KNbSe2 [P63/mmc] / r2SCAN shifted to the HSE06 gap / refractive index in the long-wavelength limit 3.31 / electronic contribution to the dielectric constant 10.9 / index of refraction n for 589 nm light 3.79 / zero-frequency electronic birefringence Δn(0) 0.844 / birefringence value (Δn) at λ = 589 nm 1.669 / direct absorption onset at α = 1 μm⁻¹ 1.37 eV
Sr2Rh3O8 [C2/m] / r2SCAN / E_hull 0.0 meV per atom / E_coh 4.93 eV/atom / theoretical density 5.72 g/cc
K8AuI4Br3 [R-3m] / r2SCAN+rVV10 / potassium 3p occupation number per atom 6.0 / mean energy of the filled potassium 3p states measured from the valence band edge -12.42 eV / gold 5d occupation number per atom 10 / mean energy of the filled gold 5d states measured from the valence band edge -0.98 eV / iodine 5p occupation number per atom 5.7 / mean energy of the filled iodine 5p states measured from the valence band edge -0.77 eV
Ag2F3 [C2/c] / r2SCAN / formation enthalpy -1.2 eV/atom
InV4Se8 [F-43m] / r2SCAN / spin splitting between the valence band edges 0.51 eV / absolute difference between majority- and minority-spin CBM energies 0.09 eV
La2EuSi2 [P4/mbm], 151Eu Mössbauer spectrum / r2SCAN / isomeric shift of Eu referred to EuF3 -5.4 mm/s / Eu quadrupole coupling constant 13.34 mm/s / EFG tensor eigenvalue Vzz for Eu 10.6 ×10²¹ V/m² / Eu-site field-gradient asymmetry parameter 0.00
SrAg2GaAl [P4/nmm] / r2SCAN / PDOS(EF) of strontium 4d orbitals per eV per atom of Sr 0.61 / PDOS(EF) of silver 4d orbitals per eV per atom of Ag 0.073 / PDOS(EF) of gallium 4s orbitals per eV per atom of Ga 0.060 / PDOS(EF) of gallium 4p orbitals per eV per atom of Ga 0.59 / PDOS(EF) of aluminum 3p orbitals per eV per atom of Al 0.77
ordered La3GeTe1.5S0.5 [C2/m] / HSE06 / calculated E_gap 0.0 eV
Ru2ZrGe [Fm-3m] / r2SCAN / average Bader volume of Ru 17.3 Å^3 / average Bader volume of Zr 11.8 Å^3 / average Bader volume of Ge 14.4 Å^3
L-SbOF [Pnma] / r2SCAN+rVV10 / linear pressure coefficient of Eg -35.3 meV/GPa / calculated ∂Eg/∂(ln V) 1.04 eV / calculated volume deformation potential of the minimum direct band gap 0.59 eV / bulk modulus under hydrostatic loading 29.6 GPa
Sc3SiTe2 [C2/m] / r2SCAN / nearest-neighbour Sc–Si distance 2.70 Å / nearest-neighbour Sc–Te distance 2.88 Å
C14H18BrF2NO3 [P21] / r2SCAN+rVV10 / effective mass of electrons 7.30 mₑ
K4NaCd3F12 [Im-3m] / r2SCAN / formation enthalpy -2.6 eV/atom
ordered MgW0.5Mo0.5O3 [P1] / r2SCAN+U / maximum local spin magnetic moment μ_spin within a sphere 1.72 μB
i-MAX Y2W4Al3C3 / r2SCAN / PDOS(EF) of yttrium 4d orbitals per eV per atom of Y 0.48 / PDOS(EF) of tungsten 5d orbitals per eV per atom of W 0.90 / PDOS(EF) of aluminum 3p orbitals per eV per atom of Al 0.18 / PDOS(EF) of carbon 2p orbitals per eV per atom of C 0.099
YBi2InO6 [P21/c] / r2SCAN / energy separation ΔE to the next valence band 0.00 eV
Fe2Al [C2/m] / r2SCAN / magnetic moment on the aluminum atom -0.10 μB
Pd5PtCu2 [Pbam] / r2SCAN / imaginary part of the dielectric constant due to interband transitions at 0.5 eV 88 / imaginary part of the dielectric constant due to interband transitions at 0.75 eV 51 / imaginary part of the dielectric constant due to interband transitions at 1 eV 34 / imaginary part of the dielectric constant due to interband transitions at 1.25 eV 30 / imaginary part of the dielectric constant due to interband transitions at 1.5 eV 26 / imaginary part of the dielectric constant due to interband transitions at 2 eV 18
Fr2CrBr4 [I4/mmm] / r2SCAN+U+rVV10 / absolute value of the spin moment μS at the Cr site (SOC included) 3.66 μB / total spin moment M_spin with spin–orbit coupling (SOC) 4.00 μB per formula unit
Sc2ZrAu2 [P4/mbm] / r2SCAN / mean atomic volume 21 Å³ per atom
Co6OF11 [P1] / r2SCAN+U / effective mass of electrons 37.00 mₑ
Y2In5Ge [Pmmm] / r2SCAN / mean Bader effective charge QB of Y 1.50 e / mean Bader effective charge QB of In -0.41 e / mean Bader effective charge QB of Ge -0.93 e
Tl4MgBr6 [P4/mnc] / r2SCAN+rVV10 / mean atomic volume 31 Å³ per atom
CsLiCeS3 [P21/m] / r2SCAN+rVV10 / Pugh's ratio B/G 1.74 / vl 3.72 km s⁻¹ / transverse sound velocity 2.12 km s⁻¹ / Debye velocity 2.36 km s⁻¹ / Debye temperature TD 230 K / glass limit of κ_lat 0.47 W/m·K